Calculated properties

According to r2SCAN-L, MgAl10O16 [R3m] (element: Al) has a change of ²⁷Al's mean shielding with volume of 0.32 ppm per % and a maximum span Ω of the ²⁷Al magnetic shielding tensor of 21 ppm.